Simulation summary

When the reaction Al(N(CH3)2)2(Cp)* → Al(N(CH3)2)(Cp)* + N(CH3)2* on Al-terminated RuAl(100) is calculated with harmonic transition-state theory on rev-vdW-DF2 (remark: this method missed its lab check on barriers), the log₁₀ of the forward rate constant k_f (s⁻¹) at 200 °C is 4.7, the log₁₀ of the forward rate constant k_f (s⁻¹) at 300 °C is 6.2, the log₁₀ of the forward rate constant k_f (s⁻¹) at 400 °C is 7.3, the log10 of the backward rate constant in site⁻¹ s⁻¹ at 300 °C and unit coverages is 9.9 and the log₁₀ of the surface reaction probability per collision from the gas phase at 300 °C is 0.0. We ran harmonic transition-state theory on optB88-vdW//rev-vdW-DF2 on the reaction Mo(C6H6)2* → Mo(C6H6)* + C6H6* on Mo(110) precovered with 4.6 H per nm² (1.75 nm² cell) (remark: the same calculation in rev-vdW-DF2 missed its lab check on clean surfaces' barriers; a lower path, on which other bonds change too, may exist; the path may rise further; only an estimate, as no saddle converged; may be too fast, as any rise to the separated fragments isn't counted) and found that its log₁₀ of the forward rate constant k_f (s⁻¹) at 200 °C is 0.4, its log₁₀ of the forward rate constant k_f (s⁻¹) at 300 °C is 2.4 and its log₁₀ of the forward rate constant k_f (s⁻¹) at 400 °C is 3.9. When the reaction N2* → 2 N* on Rh(111) is calculated with harmonic transition-state theory on optB88-vdW//rev-vdW-DF2 (remark: the same calculation in rev-vdW-DF2 missed its lab check on barriers), the log₁₀ of the forward rate constant k_f (s⁻¹) at 200 °C is -12.0, the log₁₀ of the forward rate constant k_f (s⁻¹) at 300 °C is -7.9, the log₁₀ of the forward rate constant k_f (s⁻¹) at 400 °C is -4.9, the log10 of the backward rate constant in site⁻¹ s⁻¹ at 300 °C and unit coverages is -8.2 and the log₁₀ of the surface reaction probability per collision from the gas phase at 300 °C is -18.0. We ran harmonic transition-state theory on r²SCAN+rVV10//rev-vdW-DF2 on the reaction Ir(CH2CHCH2)(CH2CHCH)* → Ir(CH2CHCH2)* + CH2CHCH* on Ir(111) (remark: the same calculation in rev-vdW-DF2 missed its lab check on barriers) and found that its log₁₀ of the forward rate constant k_f (s⁻¹) at 200 °C is 7.7, its log₁₀ of the forward rate constant k_f (s⁻¹) at 300 °C is 8.7, its log₁₀ of the forward rate constant k_f (s⁻¹) at 400 °C is 9.4 and its log10 of the backward rate constant in site⁻¹ s⁻¹ at 300 °C and unit coverages is 8.6. We ran harmonic transition-state theory on RPBE//rev-vdW-DF2 on the dissociation of adsorbed HF into adsorbed F and H on W(110) and found that its log₁₀ of the forward rate constant k_f (s⁻¹) at 200 °C is 11.7, its log₁₀ of the forward rate constant k_f (s⁻¹) at 300 °C is 11.7, its log₁₀ of the forward rate constant k_f (s⁻¹) at 400 °C is 11.8, its log10 of the backward rate constant in site⁻¹ s⁻¹ at 300 °C and unit coverages is -0.1 and its log₁₀ of the surface reaction probability per collision from the gas phase at 300 °C is -2.2. We ran harmonic transition-state theory on rev-vdW-DF2 on CCN* → CN* + C* on Si-terminated IrSi(011) (b < a < c setting) (remark: this method missed its lab check on barriers) and found that its log₁₀ of the forward rate constant k_f (s⁻¹) at 200 °C is -4.0, its log₁₀ of the forward rate constant k_f (s⁻¹) at 300 °C is -1.0, its log₁₀ of the forward rate constant k_f (s⁻¹) at 400 °C is 1.1 and its log10 of the backward rate constant in site⁻¹ s⁻¹ at 300 °C and unit coverages is 5.1. When the reaction chain-C6* → 2 CCC* on Si-terminated NiSi2(111) (chain-C6: a chain of bare carbon atoms) is calculated with harmonic transition-state theory on optB88-vdW//rev-vdW-DF2 (remark: the same calculation in rev-vdW-DF2 missed its lab check on barriers; the surface itself rearranges; a much lower path may exist), the log₁₀ of the forward rate constant k_f (s⁻¹) at 200 °C is -11.7, the log₁₀ of the forward rate constant k_f (s⁻¹) at 300 °C is -7.1 and the log₁₀ of the forward rate constant k_f (s⁻¹) at 400 °C is -3.8. We ran harmonic transition-state theory on r²SCAN+rVV10//rev-vdW-DF2 on the bond scission of adsorbed BH₂ that gives BH* and H* on ruthenium (101̄5) (remark: the same calculation in rev-vdW-DF2 missed its lab check on barriers) and found that its log₁₀ of the forward rate constant k_f (s⁻¹) at 200 °C is 11.9, its log₁₀ of the forward rate constant k_f (s⁻¹) at 300 °C is 12.1, its log₁₀ of the forward rate constant k_f (s⁻¹) at 400 °C is 12.3 and its log10 of the backward rate constant in site⁻¹ s⁻¹ at 300 °C and unit coverages is 9.2. We ran harmonic transition-state theory on r²SCAN+rVV10//rev-vdW-DF2 on the reaction SiCl2N(CH3)2* → N(CH3)2* + SiCl2* on Si-terminated hexagonal MoSi2(10-11) (remark: the same calculation in rev-vdW-DF2 missed its lab check on barriers; no saddle was found on the path) and found that its log₁₀ of the forward rate constant k_f (s⁻¹) at 200 °C is 8.8, its log₁₀ of the forward rate constant k_f (s⁻¹) at 300 °C is 9.8, its log₁₀ of the forward rate constant k_f (s⁻¹) at 400 °C is 10.5 and its log10 of the backward rate constant in site⁻¹ s⁻¹ at 300 °C and unit coverages is 6.8. When CH₃CH* dissociation to CH₃C* + H* on the NiAl(110) surface exposing both Al and Ni is calculated with harmonic transition-state theory on rev-vdW-DF2 (remark: this method missed its lab check on barriers), the log₁₀ of the forward rate constant k_f (s⁻¹) at 200 °C is 10.6, the log₁₀ of the forward rate constant k_f (s⁻¹) at 300 °C is 11.1, the log₁₀ of the forward rate constant k_f (s⁻¹) at 400 °C is 11.5 and the log10 of the backward rate constant in site⁻¹ s⁻¹ at 300 °C and unit coverages is 6.8. We ran harmonic transition-state theory on r²SCAN+rVV10//rev-vdW-DF2 on the reaction Ta((CH3)3CN)(N(CH3)2)* → Ta(N(CH3)2)* + (CH3)3CN* on N-terminated ε-TaN(10-11) (remark: the same calculation in rev-vdW-DF2 missed its lab check on barriers; the saddle has no imaginary mode on a rigid slab) and found that its log₁₀ of the forward rate constant k_f (s⁻¹) at 200 °C is 2.7, its log₁₀ of the forward rate constant k_f (s⁻¹) at 300 °C is 4.6, its log₁₀ of the forward rate constant k_f (s⁻¹) at 400 °C is 5.9 and its log10 of the backward rate constant in site⁻¹ s⁻¹ at 300 °C and unit coverages is 5.4. We ran harmonic transition-state theory on r²SCAN+rVV10//rev-vdW-DF2 on the reaction SiN(CH3)2* → N(CH3)2* + Si* on Si/Ti-terminated C54-TiSi2(131) (axes a < b < c) (remark: the same calculation in rev-vdW-DF2 missed its lab check on barriers) and found that its log₁₀ of the forward rate constant k_f (s⁻¹) at 200 °C is 9.3, its log₁₀ of the forward rate constant k_f (s⁻¹) at 300 °C is 10.0, its log₁₀ of the forward rate constant k_f (s⁻¹) at 400 °C is 10.6 and its log10 of the backward rate constant in site⁻¹ s⁻¹ at 300 °C and unit coverages is 9.5.